Calculations on V2CuO6 (Pbcn) with r2SCAN yield a shear modulus of 69 GPa and a Young's modulus of 179 GPa.

With r2SCAN+U, we obtain for CuCo2O4H (P321) a bulk modulus of 188 GPa.

With r2SCAN, we obtain for the (111) IrY2Ge6 surface (Cmce) a surface energy of 1.23 J/m2.

With r2SCAN+U, we obtain for FeB7As8O32 (I-4) a shear modulus of 38 GPa and a Young's modulus of 92 GPa.

With r2SCAN, we obtain for Pt2Ti3N2 (R-3m) (remark: the magnetic order is undecided) a net magnetic moment of 0.00 μB/atom.

With r2SCAN, we obtain for Gd2O5C (Cmcm) a bulk modulus of 134 GPa.

With r2SCAN, we obtain for Sc2BaTe4 (P2/m) a net magnetic moment of 0.00 μB/atom.

Calculations on Sc16AuSr7Se32 (C2/m) with HSEsol yield a volume of 26.1 Å³/atom.

With r2SCAN, we obtain for BiYO4 (I41/a) an energy above competing phases of 8 meV/atom.

Calculations on TlRhMg (Pmma) with r2SCAN yield a volume of 20.6 Å³/atom.

Calculations on PdW2N3 (P-6m2) with r2SCAN yield a bulk modulus of 309 GPa.

With r2SCAN0, we obtain for CaTeF6 (R3m) a calculated band gap of 7.64 eV.

Calculations on CuBS2 (Pmc21) with r2SCAN yield a formation energy of -0.40 eV/atom.

Calculations on Ti2Th2La3N8 (I4/mmm) with r2SCAN yield a shear modulus of 74 GPa and a Young's modulus of 191 GPa.

Calculations on P_{S} in Al2Zn2LiAsS4 (C2) with the study of a defect (r2SCAN, against HSE06's band edges, with one trapped carrier's self-interaction removed) yield a defect's formation energy in mid-gap, under the growth that favours it of 0.70 eV.

With r2SCAN, we obtain for Bi2Ge3O9 (P63/m) a bulk modulus of 50 GPa.

Calculations on the (100) MgBa4TeO8 surface (Cmmm) with band alignment in G0W0 (on r2SCAN's bands) yield an ionisation energy by G0W0 at the most stable face of 4.59 eV and an electron affinity by G0W0 of 0.02 eV.

With the study of a defect in DD-RSH-CAM (on r2SCAN+rVV10's structures), we obtain for H_{i} in NbTlK3O3F3 (Aem2) a defect's acceptor level by DD-RSH-CAM, above the valence-band top of 4.24 eV, a defect's deepest level by DD-RSH-CAM, from the nearer band edge of 0.74 eV and an interstitial hydrogen's donor level below the conduction-band bottom, by DD-RSH-CAM of 0.74 eV.

With r2SCAN, we obtain for H_{i} in FeCo2Si (Fm-3m) (remark: in a cell of 16 atoms) a binding energy of one added H atom of -1.61 eV and a volume that one added H atom takes up of 4.0 Å³.

With HSEsol, we obtain for SnCd8Mg27Te36 (P-4m2) a net magnetic moment of 0.00 μB/atom.

With r2SCAN, we obtain for TaAg6Al2 (I4/mmm) a density of 9.68 g/cm³, an energy above competing phases of 33 meV/atom, a cohesive energy of 3.67 eV/atom and a states at Fermi level of 0.27 per eV per atom.

Calculations on AlGaLiSbO6 (Pna21) with r2SCAN+rVV10 yield an electrons' distance to the next band at their edge of 1.82 eV, a holes' least distance to the next band, among the states near their edge of 0.00 eV, a hole mass in the lightest direction of 5.57 mₑ, a hole mass in the heaviest direction of 23.02 mₑ, a distance from the holes' edge to the other spin's of 0.00 eV and a holes' distance to the next band at their edge of 0.14 eV.

Calculations on Mg5GdSr5LiO12 (P-1) with r2SCAN yield a shear modulus of 68 GPa and a Young's modulus of 169 GPa.

Calculations on Zr2Be2Cl (P63/mmc) with r2SCAN yield a net magnetic moment of 0.00 μB/atom.

Calculations on TlErTe2 (R-3m) with r2SCAN+rVV10 yield a shear modulus of 23 GPa and a Young's modulus of 57 GPa.

With r2SCAN, we obtain for Ta4Si2C3 (P-3m1) a formation energy of -0.49 eV/atom.

With r2SCAN+rVV10, we obtain for W2As4S7 (R3) a formation energy of -0.47 eV/atom.

With HSE06, we obtain for CaSr2Li2Na2Si2N6 (Cm) a calculated least direct gap of 3.47 eV and a calculated band gap with spin-orbit coupling of 3.08 eV.

Calculations on the (001) surface of YSn3 (Amm2) with r2SCAN (remark: on the first side of (001), N next to Y, H to Sn and Y) yield a barrier to splitting adsorbed NH3 in r2SCAN of 1.52 eV, a barrier to splitting gaseous NH3 in r2SCAN of 0.65 eV and a transition-state energy for splitting NH3 in r2SCAN of 0.65 eV.

With r2SCAN, we obtain for CoNb11As4Te12 (Pm) a formation energy of -0.57 eV/atom.

With r2SCAN+U, we obtain for Mo3Mg3O8 (P21) a shear modulus of 54 GPa and a Young's modulus of 144 GPa.

Calculations on Zr8Si2C7 (P-3m1) with r2SCAN yield a volume of 13.8 Å³/atom.